Calculated properties

hexagonal BaHSI in P63mc, hexagonal, neutral oxygen in an interstitial position (O(i)), 32-atom cell, from the pure elements; HSE; formation enthalpy -0.90 eV
La3PtTe2 in I4/mmm, (100) surface, 4.5 Å film; GGA-PBEsol (remark: doubtful); density of states within about 0.2 eV of the Fermi energy 1.520 states/eV per atom
rhombohedral Fe2Co2Al in R-3m, rhombohedral; TM; magnetic moment 1.58 Bohr magnetons per atom
tetragonal americium(III) oxychloride (AmOCl) in P4/nmm, tetragonal, iodine atom occupying a chlorine lattice site (ICl), 1 in 8; OFR2; net spin magnetic moment per cell 48 μ_B; maximum local spin moment 6.012 μ_B
monoclinic ordered In0.5Al0.5Se (010) in C2/c, monoclinic, 12.1 Å film; r²SCAN; VBM depth below vacuum 5.78 eV
rhombohedral Ca4Pd2Au in R-3m, rhombohedral; HSE (remark: doubtful: it includes the strain energy of another functional's geometry); formation energy from the elements -0.65 eV per atom
In2AlNAs2 in P3m1, (11-20) surface, 5.9 Å film; HSE; computed smallest direct gap 1.366 eV
monoclinic Mg2YGa4 (100) in C2/c, monoclinic, 8.1 Å film; GAM (remark: doubtful: it includes the strain energy of another functional's geometry); surface energy 0.96 J m⁻²
tetragonal perovskite lead(II) titanate, cerium atom occupying a titanium lattice site (CeTi), 1 in 8; GGA-PBEsol; lattice parameter a 3.893 Å; unit-cell edge length c 4.392 Å; mean dopant-site bond length (CN = 5) 2.169 Å; lattice volume change on a per-atom basis 4.794 %
monoclinic La2GaAl2Si3 in Pm, monoclinic; HSE; average volume per atom 20.7 A^3/atom
tetragonal Fe2ZnAl (100) in I-4m2, tetragonal, 5.4 Å film; vdW-DF2; density of states within about 0.2 eV of the Fermi energy 0.725 states/eV per atom; maximum local spin moment 2.553 μ_B
thortveitite-type In2Ge2O7 in C2/m, Si substituting for Ge, 1 in 6; DD-RSH-CAM; computed widest band gap in the vicinity of the Fermi level 5.695 eV; computed gap between the highest occupied and lowest unoccupied levels 5.695 eV [experiment: undoped In2Ge2O7 (C2/m): band gap = 4.43 eV]